DFT results

crystal & system & functional & remark & result \\
\hline
Si$_{0.5}$Ge$_{0.5}$(100)-(2×1) with the dangling bond of each dimer atom saturated by one H & reaction Si-H* + PH2(tBu) → Si-PH(tBu)* + H2 (PH2(tBu) = (tert-butyl)phosphine), supercell area 1.22 nm², p$_{gas}$ = 10 Pa & transition-state theory on r²SCAN+rVV10 & this method missed its lab check on sticking probabilities; one random arrangement of the alloy; with estimated vibrations & Arrhenius activation energy referenced to the adsorbed state at 250 °C 1.73 eV; log10 of the first-order pre-exponential factor for reaction of the adsorbed species in s⁻¹ at 250 °C 12.0; log10 k$_{fwd}$ (k$_{fwd}$ in s⁻¹, adsorbed reactant) at 250 °C -4.6; log10 of the rate constant of the reverse reaction in s⁻¹ at 250 °C -1.5; lg of the reactive collision probability at the surface at 250 °C -18.5 \\
bare W(110) & MoCl5 adsorbed on a full inhibitor layer of pinacolborane (bound by HBpin → BC6H12O2* + ½ H2; 2.7 per nm²), less one molecule per cell,, 1.48 nm² cell & transition-state theory on r²SCAN+rVV10 & not checked against measurements; with estimated vibrations & Arrhenius parameter E$_a$ of molecular desorption at 400 °C 6.58 eV; log10 of the attempt frequency for molecular desorption in s⁻¹ at 400 °C 18.7; lg(k$_{des}$/s⁻¹), molecular desorption, T = 250 °C -44.7; lg(k$_{des}$/s⁻¹), molecular desorption, T = 400 °C -30.6; lg(k$_{des}$/s⁻¹), molecular desorption, T = 550 °C -21.6 \\
(0001)-oriented β-Si$_3$N$_4$ surface exposing 6.0 Si-H sites/nm² and 6.0 NH sites/nm² & tricarbonyl(trimethylenemethane)ruthenium adsorbed, lateral cell area: 1.50 nm² & optB88-vdW//r²SCAN+rVV10 & not checked against measurements & energy change on adsorption of the intact molecule (negative if bound) -0.65 eV \\
amorphous Al$_2$O$_3$ surface bearing 7.2 OH groups per nm² & trimethylindium adsorbed on a full inhibitor layer of (dimethylamino)trimethylsilane (bound by SiMe3(NMe2) + H* → SiC3H9* + C2H7N; 2.7 per nm²), less one molecule per cell,, lateral cell area: 1.11 nm² & transition-state theory on optB88-vdW//r²SCAN+rVV10 & not checked against measurements; one patch of a glass that a learned potential made; the slab has a lower form; with estimated vibrations & Arrhenius parameter E$_a$ of molecular desorption at 250 °C 1.33 eV; lg(k$_{des}$/s⁻¹), molecular desorption, T = 150 °C 4.0; lg(k$_{des}$/s⁻¹), molecular desorption, T = 250 °C 7.1; lg(k$_{des}$/s⁻¹), molecular desorption, T = 350 °C 9.1 \\
amorphous MoO3 with 4.1 OH per nm² (a model of molybdenum's native oxide) & reaction Ru(tmm)(CO)3 → Ru(tmm)(CO)2* + CO (Ru(tmm)(CO)3 = tricarbonyl(trimethylenemethane)ruthenium) at a full inhibitor layer of pyridine (bound by pyridine → C5H4N* + H*; 2.0 per nm²), 1.46 nm² cell, gas at 10 Pa & transition-state theory on optB88-vdW//r²SCAN+rVV10 & not checked against measurements; a structure isn't fully relaxed; its electronic state is in doubt; one patch of a glass that a learned potential made; with estimated vibrations & log10 of the site-normalised net rate (s⁻¹) at 150 °C, parallel reactions not considered -7.3; log10 of the site-normalised net rate (s⁻¹) at 250 °C, parallel reactions not considered -5.8; log10 of the site-normalised net rate (s⁻¹) at 350 °C, parallel reactions not considered -4.8 \\
bare TiN(100) & reaction SiMe2(nOct)(NMe2) → C12H28NSi* + H* (by C-H scission, on the surface's metal atoms; SiMe2(nOct)(NMe2) = (dimethylamino)dimethyl(octyl)silane), 1.78 nm² cell, gas at 10 Pa & transition-state theory on optB88-vdW//r²SCAN+rVV10 & r2SCAN+rVV10 missed its lab check on sticking probabilities; crowded by its periodic images; with estimated vibrations & Arrhenius activation energy referenced to the adsorbed state at 250 °C 1.66 eV; log10 k$_{fwd}$ (k$_{fwd}$ in s⁻¹, adsorbed reactant) at 250 °C -3.1; log10 of the rate constant of the reverse reaction in s⁻¹ at 250 °C 2.5; lg of the reactive collision probability at the surface at 250 °C -6.8 \\
amorphous HfO$_2$ surface bearing 6.7 OH groups per nm² & reaction [C2H5O]* + Hf(NEtMe)4 → NEtMe* + [C2H5O]Hf(NEtMe)3 (Hf(NEtMe)4 = tetrakis(ethylmethylamido)hafnium) at a full inhibitor layer of ethanol (bound by EtOH + OH* → C2H5O* + H2O; 5.9 per nm²), less one molecule per cell,, lateral cell area: 1.19 nm² & HSE06-D3(BJ)//r²SCAN+rVV10 & not checked against measurements; crowded by its periodic images; from a constrained structure, not a true saddle; one patch of a glass that a learned potential made & surface reaction barrier starting from the adsorbed state 2.18 eV \\
wurtzite CoO(0001) with 5.7 bridging OH per nm² (a model of native cobalt oxide) & tricarbonyl(trimethylenemethane)ruthenium adsorbed on a full inhibitor layer of butylphosphonic acid (bound by BuPO3H2 → PC4H10O3* + H*; 2.8 per nm²), supercell area 1.40 nm², p$_{gas}$ = 10 Pa & transition-state theory on r²SCAN+rVV10 & not checked against measurements; with estimated vibrations & common logarithm of the fraction of sites occupied by the intact molecule at equilibrium at 250 °C, disregarding reactions -8.5 \\
amorphous SiO2 with 4.1 OH per nm² & reaction O-H* + Cu(dmap)2 → O-Cu(dmap)* + Hdmap (Cu(dmap)2 = bis(1-dimethylamino-2-propoxo)copper) at a full inhibitor layer of (dimethylamino)trimethylsilane (bound by SiMe3(NMe2) + H* → SiC3H9* + C2H7N; 2.8 per nm²), 1.45 nm² cell & r²SCAN+rVV10 & not checked against measurements; crowded by its periodic images; one patch of a glass that a learned potential made; the slab has a lower form & surface reaction barrier starting from the adsorbed state 1.93 eV \\
disordered RuO2 layer on Ru(0001), with 3.8 OH per nm² (a model of ruthenium's native oxide) & reaction C2H3O2* + H2 → AcOH + H* at a full inhibitor layer of acetic acid (bound by AcOH + OH* → C2H3O2* + H2O; 3.8 per nm²), 1.57 nm² cell & r²SCAN+rVV10 & this method missed its lab check on layers' densities and losses; one patch of a glass that a learned potential made & surface reaction barrier starting from the adsorbed state 0.76 eV; TS energy relative to separated reactants 0.56 eV; reaction energy from the separated reactants to the adsorbed products 0.56 eV; ΔE$_r$ for non-interacting reactants going to non-interacting products 1.23 eV; ΔE$_{des}$ (gaseous product) 0.67 eV \\
Ru (0001), bare & reaction MoOCl4 → MoCl4* + O*, lateral cell area: 1.01 nm² & RPBE//r²SCAN+rVV10 & not checked against measurements & energy change from isolated reactants to adsorbed products, surface annealed -2.14 eV \\
Cu (100), bare & reaction Ru(tmm)(CO)3 → Ru(tmm)(CO)2* + CO* (Ru(tmm)(CO)3 = tricarbonyl(trimethylenemethane)ruthenium), supercell area 1.01 nm², p$_{gas}$ = 10 Pa & transition-state theory on optB88-vdW//r²SCAN+rVV10 & r2SCAN+rVV10 missed its lab check on sticking probabilities; a higher saddle may lie on the way; the adsorbed molecule has a nearly broken bond & Arrhenius activation energy referenced to the adsorbed state at 250 °C 0.91 eV; log10 k$_{fwd}$ (k$_{fwd}$ in s⁻¹, adsorbed reactant) at 250 °C 3.9; log10 of the one-way (forward) rate per site in s⁻¹ at 250 °C, with no reverse reaction 3.5 \\